First-principles data

formula	space group	case	functional	remark	result
α-cristobalite SiO2(101) with 2.4 OSiMe3 and 2.4 OH per nm²	-	Br atom (bonded to Hf; accepting an H bond from O; one of 4 alike) of intact adsorbed HfBr4, coverage 0.61 per nm²	PBEsol ΔSCF on r2SCAN+rVV10 geometries	its lab check passed, but had no case like this; one of several forms of this termination	core-level Br 3d5/2 binding energy (from the vacuum level of the adsorbate-free surface, calibrated to one measured line) 74.30 eV
CaIrIn$_{4}$	Pmma	r2SCAN-optimized geometry with lattice parameters b < c < a	HSE06 + Boltzmann transport with a constant mean free path	not checked against measurements	transverse orbital magnetoresistance Δρ/ρ (averaged over three axes, with field times mean free path at 100 T nm) 1.2 %; transverse orbital magnetoresistance Δρ/ρ (averaged over three axes, with field times mean free path at 1000 T nm) 39 %; longitudinal orbital magnetoresistance Δρ/ρ (averaged over three axes, with field times mean free path at 100 T nm) 0.43 %; longitudinal orbital magnetoresistance Δρ/ρ (averaged over three axes, with field times mean free path at 1000 T nm) 8.4 %
single Ir atom adsorbed on the Ru(0001) surface at a biaxial tensile strain of 1.5%	-	-	r2SCAN+rVV10	this method missed its lab check on metal adatoms	adsorption energy from the free atom (negative if bound) -6.327 eV
CH4 adsorbed on Mo(110)	-	-	RPBE//rev-vdW-DF2	the same calculation in rev-vdW-DF2 missed its lab check	adsorption energy (negative if bound) 0.08 eV